Calculated properties

Compound	Symmetry	Method	Remark	Result	measured
Co3Al4	R3m	MEAM (force field)	doubtful: it relaxed to a cell whose proportions differ from the given one's by over 8%	elastic constant C44 64.69 GPa; Poisson's ratio (Hill average) 0.327; longitudinal speed of sound in a polycrystal 6.295 km/s; transverse speed of sound in a polycrystal 3.191 km/s; elastic Debye temperature 446.1 K	-
STO	R3m	DFT (r2SCAN)	-	elastic constant C44 54.11 GPa; Poisson's ratio (Hill average) 0.289; longitudinal speed of sound in a polycrystal 7.061 km/s; transverse speed of sound in a polycrystal 3.847 km/s; elastic Debye temperature 558.5 K	SrTiO3 (Pm-3m): Poisson's ratio = 0.236, Debye temperature = 433 K (oxygen-deficient, n-type); SrTiO3 (perovskite, Pm-3m): longitudinal speed of sound = 8.03 km/s (isotropic aggregate value); SrTiO3 (perovskite, cubic, Pm-3m): transverse speed of sound = 4.778 km/s (298 K, Hill average of single-crystal constants, ultrasonic pulse)
Pt$_{2}$Ga$_{2}$Al	P-3m1	PET-OMAD-S (machine-learned potential)	-	elastic constant C44 45.08 GPa; Poisson's ratio (Hill average) 0.340; longitudinal speed of sound in a polycrystal 4.278 km/s; transverse speed of sound in a polycrystal 2.107 km/s; elastic Debye temperature 279.0 K	-
Fr$_{4}$K$_{2}$I$_{5}$Cl	P-3m1	DFT-PBEsol	-	elastic constant C44 9.48 GPa; energy of mixing from Fr2KI3 and Fr2KCl3 in the P-3m1 structure 12.10 meV/atom; Poisson's ratio (Hill average) 0.321; longitudinal speed of sound in a polycrystal 1.918 km/s; transverse speed of sound in a polycrystal 0.985 km/s; elastic Debye temperature 88.99 K	-
Mn3B2	P4/mbm	PET-OMat-S (machine-learned potential)	-	elastic constant C44 194.7 GPa; Poisson's ratio (Hill average) 0.219; longitudinal speed of sound in a polycrystal 7.894 km/s; transverse speed of sound in a polycrystal 4.734 km/s; elastic Debye temperature 753.3 K	-
trigonal ZnBe2BaB2O6F2	No. 147	SevenNet-0 (machine-learned potential)	-	elastic constant C44 27.74 GPa; Poisson's ratio (Hill average) 0.269	-
SrMg2F6	P-31m	DFT-PBEsol	-	elastic constant C44 42.93 GPa; highest zone-centre vibration of the computed cell 463.5 cm⁻¹; Poisson's ratio (Hill average) 0.303; longitudinal speed of sound in a polycrystal 5.841 km/s; transverse speed of sound in a polycrystal 3.105 km/s; elastic Debye temperature 432.7 K	-
WTi$_{2}$O$_{6}$	P-31m	PET-OMat-S (machine-learned potential)	-	elastic constant C44 73.73 GPa; Poisson's ratio (Hill average) 0.339; longitudinal speed of sound in a polycrystal 7.114 km/s; transverse speed of sound in a polycrystal 3.515 km/s; elastic Debye temperature 527.2 K	-
NiCu$_{3}$Al	R3m	SevenNet-l3i5 (machine-learned potential)	-	elastic constant C44 44.86 GPa; Poisson's ratio (Hill average) 0.364; longitudinal speed of sound in a polycrystal 5.586 km/s; transverse speed of sound in a polycrystal 2.586 km/s; elastic Debye temperature 374.8 K	-
VCr2Rh5	I4/mmm	SevenNet-0 (machine-learned potential)	-	elastic constant C44 96.94 GPa; Poisson's ratio (Hill average) 0.391; longitudinal speed of sound in a polycrystal 5.545 km/s; transverse speed of sound in a polycrystal 2.347 km/s; elastic Debye temperature 330.4 K	-
Ir$_{4}$Rh$_{5}$Ni	P4/mmm	MACE-MPA-0 (machine-learned potential)	-	elastic constant C44 200.5 GPa; Poisson's ratio (Hill average) 0.284; longitudinal speed of sound in a polycrystal 5.916 km/s; transverse speed of sound in a polycrystal 3.250 km/s; elastic Debye temperature 447.9 K	-
Hg$_{2}$Zn$_{2}$S$_{3}$Te	P3m1	MACE-MPA-0 (machine-learned potential)	-	elastic constant C44 12.22 GPa; Poisson's ratio (Hill average) 0.353; longitudinal speed of sound in a polycrystal 3.244 km/s; transverse speed of sound in a polycrystal 1.544 km/s; elastic Debye temperature 175.6 K	-
BSi$_{2}$P	I-42d	PET-OMat-S+D3(BJ) (machine-learned potential)	-	elastic constant C44 115.8 GPa; Poisson's ratio (Hill average) 0.191; Vickers hardness (empirical estimate) 14.50 GPa; longitudinal speed of sound in a polycrystal 9.602 km/s; transverse speed of sound in a polycrystal 5.937 km/s; elastic Debye temperature 791.8 K	-
Rb$_{2}$InBr$_{5}$	P4/mmm	PBEsol+D3	-	elastic constant C44 3.26 GPa; highest zone-centre vibration of the computed cell 202.5 cm⁻¹; Poisson's ratio (Hill average) 0.350	-
Au2Cu3InSn6	R-3	PET-OMat-S (machine-learned potential)	-	elastic constant C44 15.43 GPa; Poisson's ratio (Hill average) 0.410; longitudinal speed of sound in a polycrystal 2.935 km/s; transverse speed of sound in a polycrystal 1.147 km/s; elastic Debye temperature 137.4 K	-
LaYMg$_{2}$Cd$_{4}$	P4/mmm	SevenNet-0 (machine-learned potential)	-	elastic constant C44 15.88 GPa; highest zone-centre vibration of the computed cell 165.3 cm⁻¹; energy of mixing from LaYCd6 and LaYMg6 in the P4/mmm structure -91.11 meV/atom; Poisson's ratio (Hill average) 0.386; longitudinal speed of sound in a polycrystal 3.318 km/s; transverse speed of sound in a polycrystal 1.430 km/s	-